Computed values

r2SCAN ΔSCF gives an In atom (with a share of the trapped electrons; neighbours O at 2.16, 2.18, 2.35, 2.46 and 2.47 Å; nearest metal In at 2.81 Å; 4.37 Å from the defect) at interstitial H (charge -1; as a hydroxyl; nearest metals Ga at 2.3 Å, In at 2.4 Å, Zn at 2.7 Å, In at 2.7 Å and Zn at 2.8 Å) in non-crystalline In–Ga–Zn oxide with [In]:[Ga]:[Zn] = 2:1:2 (remark: not checked against measurements; a learned potential made the glass; it may ionize in a larger cell; metals trap two of the electrons, and in HSE06 such forms are almost never as stable as charge +1; without the cell's charged background, about 0.2 eV higher per unit of positive charge) an In 3d binding energy relative to the average for indium in the defect-free film of -0.60 eV. RPBE + transition-state theory with a kT/h prefactor predicts that a regular Hf-O bond near the interface of monoclinic HfO2(001) on amorphous SiO2 (0.3 Å into the monoclinic HfO2 from interface 1, total charge 0, reaction: Hf-O + H2 → Hf-H + H-O) (remark: one path at one site in one model; not checked against measurements) has an order of magnitude, log10(k/s⁻¹), of the forward rate with zero-point vibrational energy correction at 125 °C of -9.0, an order of magnitude, log10(k/s⁻¹), of the forward rate with zero-point vibrational energy correction at 400 °C of 0.2, a log10 of the ZPE-corrected reverse rate constant in s⁻¹ at 125 °C of 7.1 and a log10 of the ZPE-corrected reverse rate constant in s⁻¹ at 400 °C of 9.7. CCSD(T)//ωB97X-D3(BJ) gives the electron-induced heterolytic cleavage RuO₂Br → RuOBr⁺ + O⁻ in the gas phase (remark: not checked against measurements; some of this molecule's thresholds have a large triples correction; a ground state's spin is unsure) a thermochemical onset at 0 K of 12.71 eV. hybrid DFT (HSE06) gives Zn/O co-substituted wurtzite GaN (8.33% of cation sites Zn, 8.33% of anion sites O) (cell and ions relaxed to zero stress, single Ga₄₄Zn₄N₄₄O₄ SQS cell) (remark: this method missed its lab check) a computed band gap Eg (counting any defect levels) of 2.99 eV. RPBE on r2SCAN geometries gives an excess Mo atom in non-crystalline TaB₂ (initially placed in the largest voids and relaxed, averaged over sites) (remark: not checked against measurements; a learned potential made the glass) an insertion energy relative to bulk Mo of 0.35 eV. r2SCAN+rVV10//rev-vdW-DF2 predicts that the elementary step *AlCl → *Al + *Cl on W(110) (remark: the same calculation in rev-vdW-DF2 missed its lab check; DFT didn't follow the whole path) has an ETS − EIS, with the adsorbed reactant as initial state of 0.50 eV and a TS energy vs. gas-phase reactant of -2.89 eV. hybrid DFT (HSE06) gives La₃Ga [Pm3̄m, No. 221] (r2SCAN-optimized geometry) (remark: the lattice has imaginary phonons at 295 K in one or more functionals) a ρ₀λ product (constant mean free path approximation) of 11.2 ×10⁻¹⁶ Ω m². DFT (PBEsol) gives the band of the Ge-Si stretch of SiH3 bonded to Ge (mixed with the motion of the slab's own bonds; one mode per cell) at the reacting site after the step SiH4(g) → SiH3* + H* (at neighbouring atoms of two dimers in one row (bare Ge and bare Ge)) on bare Si(001) slab with the (2×1) reconstruction (A_cell = 2.4 nm²) (remark: not checked against measurements; the product may have lower forms) a per-cell infrared absorption intensity for light polarized normal to the surface of 0.0 km/mol. a collision-limit estimate on r2SCAN-D4//PBE0-D3(BJ) gives the gas-phase reaction YCp3(NMe3) → YCp3 + NMe3 (remark: not checked against measurements) an upper-limit estimate of log10(k∞ / s⁻¹) at T = 200 °C of 12.8. hybrid DFT (HSE06) gives Ti incorporated on the Hf sublattice in monoclinic HfO₂ (charge +1, spin 1/2, about C1 symmetry, nucleus: O with 3 Hf at 2.03 to 2.15 Å, 2.73 Å from the atom with the most spin) a p contribution to the site's PAW-sphere spin magnetisation of 0.035 electrons. PBE0-D3(BJ) predicts that the gas-phase reaction TeH(NMe2) → Te + HNMe2 (remark: not checked against measurements; the products need a change of spin) has a Δ‡H at 298 K (one step) of 129.9 kJ/mol and a STS − S_reactants at 298 K and 1 bar, single step of -5 J/(mol K). r2SCAN+rVV10 predicts that the reaction Ga(CH3)3(g) → Ga(CH3)2* + CH3* (dissociative adsorption; Ga(CH3)2 goes to the As atom and CH3 to the Ga atom) at two bonded surface atoms (bare Ga and bare As) on bare GaAs(110) (lateral cell area of 1.35 nm²) has a zero-point correction to ΔE_rxn, from the separated reactants to the product of 0.06 eV.